W at the Σ3(112)[1-10] symmetric tilt GB in fcc Cu, substituting for Cu, 6.39 solute atoms per nm² | DFT-r2SCAN | shortest W-W distance: 2.53 Å | shortest W-Cu distance: 2.60 Å | Bader charge of the W solute: 0.44 e | expansion normal to the boundary, relative to the clean one: 0.17 Å